Simulation summary

Crystal & Symmetry & Theory & Net magnetic moment [μB per atom] \\
\hline
SrPt3Cu2 & P6/mmm & DFT-r2SCAN & 0.00 \\